At the HISS level, a nearest-neighbor Al_Hf–V_O pair in baddeleyite-type HfO2 (on the O site with 3 Hf neighbours at a mean 2.08 Å, net spin 1 μB at charge +2 and 0 μB at charge +1, in a metastable form at charge +1) (remark: the host also self-traps holes; from an extrapolated curve; such barriers missed their lab check, and real ones can be far lower) shows a ΔE_b for hole capture, q = +1 (classical, from potential energy curves along the configuration coordinate) of 0.06 eV and a nonradiative hole capture barrier in the Marcus approximation, charge state +1 before capture of 0.05 eV.

According to DD-r2SCAN, Ca on Ga's site in β-Ga2O3 [C2/m] (on the Ga site with 6 O neighbours at a mean 2.00 Å, net spin 2 μB at charge +1 and 1 μB at charge 0, in a metastable form at charge 0) has a (+/0) thermodynamic transition level above the valence band edge of 1.24 eV and a (+/0) thermodynamic transition level below the conduction band edge of 4.31 eV.

At the binary-encounter-Bethe (BEB) theory on G0W0 levels//ωB97X-D3(BJ) level, gaseous Cr(CO)4 (name: tetracarbonylchromium) (remark: not checked against measurements) shows a total electron-impact ionization cross section at 50 eV of 14.7 Å², a total electron-impact ionization cross section at 70 eV of 16.4 Å², a total electron-impact ionization cross section at 100 eV of 16.8 Å², a total electron-impact ionization cross section at 200 eV of 14.4 Å², a total electron-impact ionization cross section at 500 eV of 9.11 Å² and a total electron-impact ionization cross section at 1000 eV of 5.69 Å².

According to PBEsol, the band of the C-C stretch of CH bonded to two C and Ru (mixed with the bend of CH bonded to two C and Ru; the 2nd highest in wavenumber of 4 such; 2 modes per cell) at the reacting site after the step RuCp2 → Ru(C5H5)* + C5H5* on Ru(0001), with a quarter layer of O in hcp hollows (2×2) (1.0 nm² cell) (remark: not checked against measurements; the product may have lower forms) has an out-of-plane IR intensity per cell of 0.0 km/mol.